First-principles data

formula; symmetry; system; theory; remark; result
Ti2Nb4Mo8AlAg; C2/m; ε_[100] = -0.8%, uniaxial; HSE06 hybrid DFT; -; "DOS within ~0.4 eV of EF 0.741 states/eV per atom; strain energy per atom 0.710 meV per atom; tension-positive uniaxial stress -1.794 GPa"
SnPbGe3Si; Cm; Cm ordered phase, 57% dissimilar pairs; DFT (PBEsol); doubtful: it relaxed to a cell whose proportions differ from the given one's by over 8%; "DOS within ~0.4 eV of EF 0.096 states/eV per atom; configurational energy relative to the ordered Cm structure containing 71% unlike pairs 1.565 meV per atom"
Sr3HfTiO7; I4mm; -; PBE0; -; computed lowest direct band-gap energy E_dir 4.328 eV
Mo4GeC2As; P-6m2; -; MACE-MPA-0 (machine-learned potential); -; atomic volume 12.8 Å³ per atom
SrLaCu2Al12; I4/mmm; -; r2SCAN meta-GGA; -; DOS within ~0.4 eV of EF 0.268 states/eV per atom
CoNiV2As4; P-3m1; in the CoNiV2P4 lattice; DFT (PBEsol); -; DOS within ~0.2 eV of EF 0.492 states/eV per atom
PdPtB; Fdd2; -; r2SCAN+rVV10; -; DOS within ~0.4 eV of EF 0.251 states/eV per atom
Ag9Al5Si; R3; -; PET-OMAD-S (machine-learned potential); -; softest optical mode frequency at q = 0 (negative if unstable) -35.16 1/cm
SrGeS3; Pm-3m; -; DFT-LDA; without LO-TO splitting; top zone-centre optical mode 308 1/cm
ordered Cs0.5Na0.5O4Br0.5Cl0.5; R3m; -; DFT (PBEsol); -; atomic volume 16.2 Å³ per atom
AgTlRuF6; F-43m; -; DFT (PBEsol); doubtful: the average over energy may be far from the value at the Fermi level itself, and can even change the other way; DOS within ~0.2 eV of EF 0.796 states/eV per atom
NiPt3Te4; Fmmm; under biaxial strain of +1% in the (001) plane; PBEsol+DMFT; -; "max. long-lived d moment (PM state) 0.306 μB; maximum equal-time d-shell moment 0.950 μB; quasiparticle mass enhancement 1.404"